First-principles data

Calculations on a complex of boron at the gallium position and iron at the gallium position in GaN (gallium(III) nitride) (charge +1, spin 3, about C1 symmetry, nucleus: Ga with 4 N at 1.94 to 1.96 Å, 3.18 Å from the atom with the most spin) with r2SCAN on HSE06 geometries (remark: a state with opposed spins is lower; not HSE06's ground state) yield an e²qQ/h for ⁶⁹Ga of 5.77 MHz and an integrated spin magnetization in the atom's Voronoi volume of 0.011 electrons.